Computed values

| crystal | system | functional | electronic DOS in a window of about ±0.2 eV centered on the Fermi energy [states/eV per atom] | interlayer binding energy Eb of the two sheets [J/m²] |
|---|---|---|---|---|
| NbSeTe | sheet, untwisted bilayer, Se facing a hollow of the other layer | r2SCAN+D3(BJ) | 0.953 | 0.441 |